We ran DFT-r2SCAN on Ba2SrTi3O9 [Cmmm] (-1.2% axial strain in the [100] direction) and found that its longest distance from Ba to its first shell of neighbours is 2.864 Å and its mean transverse strain is 0.279 %.
When ordered BaZr0.5Ti0.5O3 [Pmm2] (at 3 GPa) is calculated with DFT-PBEsol, the longest distance from Ba to its first shell of neighbours is 2.965 Å and the change in volume is -1.899 %.
When ordered Ba2MgInSi1.5Ge0.5 [Fmm2] (-0.5% axial strain in the [001] direction) is calculated with DFT-PBEsol, the longest distance from Ba to its first shell of neighbours is 3.656 Å and the mean transverse strain is 0.121 %.
We ran DFT-PBEsol on Ba2Sn3 [Immm] ((010) plane strained biaxially by +1.6%) and found that its longest distance from Ba to its first shell of neighbours is 4.311 Å and its strain normal to the (010) plane is -1.247 %.
We ran DFT-PBE on orthorhombic barium indate and found that its longest distance from Ba to its first shell of neighbours is 2.893 Å.
When Ba4P2FCl [C2/m] (+0.5% biaxial strain in the (010) plane) is calculated with DFT-PBEsol, the longest distance from Ba to its first shell of neighbours is 3.278 Å and the strain normal to the (010) plane is -0.333 %.
We ran DFT-PBEsol on BaCo2CN [Fmmm] (-3% biaxial strain in the (001) plane) and found that its longest distance from Ba to its first shell of neighbours is 3.258 Å and its strain normal to the (001) plane is 2.149 %.
When BaNiF4 [Cmc21] (+1.5% uniaxial strain along [100]) is calculated with DFT-PBEsol, the longest distance from Ba to its first shell of neighbours is 2.794 Å and the mean transverse strain is -0.646 %.
When Ba5P4 [Pnma] is calculated with DFT-PBEsol, the longest distance from Ba to its first shell of neighbours is 3.996 Å.
We ran DFT-PBE on Ba2TiSnO6 [Pmm2] ((001) plane strained biaxially by +1%) and found that its longest distance from Ba to its first shell of neighbours is 2.985 Å and its strain normal to the (001) plane is -0.837 %.
When frankdicksonite (barium fluoride) (+1.6% strain along [111], no Poisson relaxation) is calculated with DFT-PBE, the longest distance from Ba to its first shell of neighbours is 2.736 Å.
When Ba4GaTaO8 [C2/m] (+3.6% uniaxial strain along [100]) is calculated with DFT-PBE, the longest distance from Ba to its first shell of neighbours is 3.008 Å and the mean transverse strain is -0.991 %.